compound	symmetry	system	theory	remark	result
quartz (O2Si)	P3221	magnesium–nitrogen defect pair (Mg(Si)–N(O)), charge -1, spin 1, about C1 symmetry, nucleus: O with 2 Si at 1.60 to 1.61 Å, 2.7 Å from the atom with the most spin	HSE06	-	isotropic ¹⁷O hyperfine coupling a -5.88 MHz; axial ¹⁷O hyperfine coupling b (A∥ = a + 2b) -1.81 MHz; quadrupole coupling eQVzz/h of ¹⁷O -5.25 MHz; field-gradient asymmetry η 0.13; net spin on the atom (in its Voronoi cell) 0.022 electrons; net s spin on the atom (in its PAW sphere) 0.002 electrons
baddeleyite-type HfO2	-	cobalt replacing hafnium (Co(Hf)), charge +2, spin 3/2, about C1 symmetry, nucleus: O with 1 Co at 1.97 Å and 2 Hf at 2.30 to 2.44 Å, 1.97 Å from the atom with the most spin	r2SCAN on HSE06 geometries	a lower, rearranged state exists; the ground state is unsure; in a test radical the isotropic part was over 25% off the all-electron value	isotropic ¹⁷O hyperfine coupling a -35.1 MHz; axial ¹⁷O hyperfine coupling b (A∥ = a + 2b) -37.1 MHz
alpha-Al2O3	R-3c	carbon–nitrogen defect pair (C(Al)–N(O)), charge +1, spin 1/2, about C1 symmetry, nucleus: O with 4 Al at 1.83 to 1.97 Å, 2.66 Å from the atom with the most spin	PBEsol on HSE06 geometries	this charge is never the stable one	isotropic ¹⁷O hyperfine coupling a -4.62 MHz; axial ¹⁷O hyperfine coupling b (A∥ = a + 2b) -6.08 MHz; quadrupole coupling eQVzz/h of ¹⁷O 2.19 MHz; net spin on the atom (in its Voronoi cell) 0.036 electrons
monoclinic GaInO4Zn	P2/m	silver replacing gallium (Ag(Ga)), Ga and Zn ordered in rows, charge +1, spin 1/2, about Cs symmetry, nucleus: O with 2 Ga at 1.89 to 1.91 Å and 1 Zn at 2.02 Å, 2.62 Å from the atom with the most spin, mean of 2 alike	PBEsol on HSE06 geometries	-	isotropic ¹⁷O hyperfine coupling a -1.81 MHz; axial ¹⁷O hyperfine coupling b (A∥ = a + 2b) -7.21 MHz; quadrupole coupling eQVzz/h of ¹⁷O 4.25 MHz; net spin on the atom (in its Voronoi cell) 0.044 electrons
zinc-blende GaAs	F-43m	O on As's site next to a vacancy of Ga, charge -1, spin 1/2, about Cs symmetry, nucleus: O with 3 Ga at 2.00 Å, part of the defect, 4.35 Å from the atom with the most spin	DD-PBE0 on HSE06 geometries	-	isotropic ¹⁷O hyperfine coupling a -0.04 MHz; axial ¹⁷O hyperfine coupling b (A∥ = a + 2b) -0.32 MHz; quadrupole coupling eQVzz/h of ¹⁷O 7.44 MHz; net spin on the atom (in its Voronoi cell) 0.002 electrons
tetragonal O3SrTi	I4/mcm	oxygen–strontium divacancy (V(O)–V(Sr)), charge +1, spin 1/2, on the O site with 4 Sr and 2 Ti at a mean 2.49 Å, about C1 symmetry, nucleus: O with 2 Ti at 1.86 to 1.95 Å and 3 Sr at 2.76 to 2.84 Å, 2.68 Å from the atom with the most spin	HSE06	this charge is never the stable one; some of the distortion may be the host's own	isotropic ¹⁷O hyperfine coupling a -1.75 MHz; axial ¹⁷O hyperfine coupling b (A∥ = a + 2b) -2.56 MHz; quadrupole coupling eQVzz/h of ¹⁷O -0.97 MHz; field-gradient asymmetry η 0.57; net spin on the atom (in its Voronoi cell) 0.011 electrons; net p spin on the atom (in its PAW sphere) 0.012 electrons
bixbyite O3Y2	-	missing yttrium atom (V(Y)), charge -2, spin 1/2, on the Y site with 6 O at a mean 2.28 Å, about C1 symmetry, nucleus: O with 4 Y at 2.26 to 2.33 Å, 2.79 Å from the atom with the most spin	HSE06	this charge is never the stable one	isotropic ¹⁷O hyperfine coupling a -6.18 MHz; axial ¹⁷O hyperfine coupling b (A∥ = a + 2b) -7.19 MHz; quadrupole coupling eQVzz/h of ¹⁷O -1.25 MHz; field-gradient asymmetry η 0.24; net spin on the atom (in its Voronoi cell) 0.040 electrons; net s spin on the atom (in its PAW sphere) 0.001 electrons
bixbyite In2O3	Ia-3	Cu on In's site, charge 0, spin 1, on the In site with 6 O at a mean 2.18 Å, about S6 symmetry, nucleus: O with 1 Cu at 2.06 Å and 3 In at 2.16 to 2.22 Å, 2.06 Å from the atom with the most spin, mean of 6 alike	HSE06	-	isotropic ¹⁷O hyperfine coupling a -23.8 MHz; axial ¹⁷O hyperfine coupling b (A∥ = a + 2b) -13.0 MHz; quadrupole coupling eQVzz/h of ¹⁷O -3.04 MHz; field-gradient asymmetry η 0.62; net spin on the atom (in its Voronoi cell) 0.151 electrons; net s spin on the atom (in its PAW sphere) 0.007 electrons